1. Ba6SeS3Br2 (C2/m): r²SCAN+rVV10 stiffness coefficient c$_{46}$ 15.4 GPa
2. intermetallic RhIn$_{3}$ (P4$_{2}$/mnm, no. 136): DFT-r2SCAN stiffness coefficient c$_{11}$ 162 GPa, stiffness coefficient c$_{12}$ 57.8 GPa, stiffness coefficient c$_{13}$ 61.4 GPa, stiffness coefficient c$_{33}$ 115 GPa, stiffness coefficient c$_{44}$ 54.6 GPa, stiffness coefficient c$_{66}$ 54.2 GPa
3. scandium tin antimonide (Sc$_{6}$SnSb$_{5}$) (C2/m, no. 12): r²SCAN+rVV10 stiffness coefficient c$_{44}$ 53.3 GPa, stiffness coefficient c$_{55}$ 52.7 GPa, stiffness coefficient c$_{66}$ 36.6 GPa, stiffness coefficient c$_{15}$ -23.3 GPa, stiffness coefficient c$_{25}$ 23.5 GPa, stiffness coefficient c$_{35}$ -0.6 GPa
4. intermetallic SrNi$_{2}$Zn (R-3m, no. 166): DFT-r2SCAN stiffness coefficient c$_{11}$ 170 GPa, stiffness coefficient c$_{12}$ 64.7 GPa, stiffness coefficient c$_{13}$ 20.7 GPa, stiffness coefficient c$_{33}$ 108 GPa, stiffness coefficient c$_{44}$ 13.2 GPa, stiffness coefficient c$_{14}$ 2.0 GPa